Ca3Si4P6 (P21/m)
functional: r²SCAN shifted to the HSE06 gap
refractive index n (λ → ∞): 3.05
ε∞: 9.29
index of refraction at 589 nm: 3.52
Δn(λ → ∞): 0.167
birefringence Δn at 589 nm: 0.286
direct absorption edge (α = 1 μm⁻¹): 2.02 eV

Na3NpCl6 (R-3)
functional: r²SCAN+rVV10 shifted to the HSE06 gap
refractive index n (λ → ∞): 1.62
ε∞: 2.62
index of refraction at 589 nm: 1.64
Δn(λ → ∞): 0.044
birefringence Δn at 589 nm: 0.050
Abbe's number: 44

C18H34B2FeN2 (P-1)
functional: r²SCAN+rVV10 shifted to the HSE06 gap
refractive index n (λ → ∞): 1.66
ε∞: 2.75
index of refraction at 589 nm: 1.68
Δn(λ → ∞): 0.071
birefringence Δn at 589 nm: 0.085
Abbe's number: 46

GaSnMoO6 (P42nm)
functional: r²SCAN+U shifted to the HSE06 gap
refractive index n (λ → ∞): 2.30
ε∞: 5.30
index of refraction at 589 nm: 2.44
Δn(λ → ∞): 0.119
birefringence Δn at 589 nm: 0.137
direct absorption edge (α = 1 μm⁻¹): 3.20 eV

C10H16F6N10O2Si (P-1)
functional: r²SCAN+rVV10 shifted to the HSE06 gap
refractive index n (λ → ∞): 1.70
ε∞: 2.90
index of refraction at 589 nm: 1.75
Δn(λ → ∞): 0.428
birefringence Δn at 589 nm: 0.485
Abbe's number: 22

GaTa(PO4)2(SO4) (Cc)
functional: r²SCAN shifted to the HSE06 gap
refractive index n (λ → ∞): 1.68
ε∞: 2.82
index of refraction at 589 nm: 1.70
Δn(λ → ∞): 0.026
birefringence Δn at 589 nm: 0.030
Abbe's number: 40

Cs2PuO5 (P4/mmm)
functional: r²SCAN shifted to the HSE06 gap + spin-orbit coupling
refractive index n (λ → ∞): 1.90
ε∞: 3.62
index of refraction at 589 nm: 2.11
Δn(λ → ∞): 0.056
birefringence Δn at 589 nm: 0.327
direct absorption edge (α = 1 μm⁻¹): 2.01 eV

K2CeCdO4 (P2/m)
functional: r²SCAN shifted to the HSE06 gap
refractive index n (λ → ∞): 1.91
ε∞: 3.63
index of refraction at 589 nm: 1.95
Δn(λ → ∞): 0.142
birefringence Δn at 589 nm: 0.162
Abbe's number: 26

K2TcBr6 (Fm-3m)
functional: r²SCAN+rVV10 shifted to the HSE06 gap
refractive index n (λ → ∞): 2.08
ε∞: 4.32
index of refraction at 589 nm: 2.25
direct absorption edge (α = 1 μm⁻¹): 2.84 eV
computed E_onset − Eg: 0.35 eV
direct absorption edge (α = 10 μm⁻¹): 2.96 eV

GaTiSbO6 (P42nm)
functional: r²SCAN shifted to the HSE06 gap
refractive index n (λ → ∞): 2.09
ε∞: 4.38
index of refraction at 589 nm: 2.15
Δn(λ → ∞): 0.127
birefringence Δn at 589 nm: 0.134
Abbe's number: 27

KTlH2Cl4 (I422)
functional: r²SCAN shifted to the HSE06 gap + spin-orbit coupling
refractive index n (λ → ∞): 1.79
ε∞: 3.21
index of refraction at 589 nm: 1.83
Δn(λ → ∞): 0.092
birefringence Δn at 589 nm: 0.095
Abbe's number: 27

KMgMnCl5 (C2/c)
functional: r²SCAN+U+rVV10 shifted to the HSE06 gap
refractive index n (λ → ∞): 1.67
ε∞: 2.77
index of refraction at 589 nm: 1.69
Δn(λ → ∞): 0.022
birefringence Δn at 589 nm: 0.024
Abbe's number: 45